At the ωB97M-V//r2SCAN+rVV10 with a CCSD(T) cluster correction level, the reaction O-SbCl2* + H → O-SbCl* + HCl (ligand's removal by a hydrogen atom; following O-H* + SbCl3 → O-SbCl2* + HCl; the grafted Sb is bonded to one O of the surface) on hydroxylated α-cristobalite SiO₂(101) with 4.9 single silanols per nm² (1.63 nm² cell) (remark: not checked against measurements) shows an E_ads of the unreacted molecule (negative = bound) of 0.01 eV, a reaction energy after desorption of the gaseous product, relative to the separated reactants of -0.75 eV, an E_rxn with the gaseous product still adsorbed, relative to the separated reactants of -1.11 eV and a desorption energy of the gaseous product of 0.36 eV.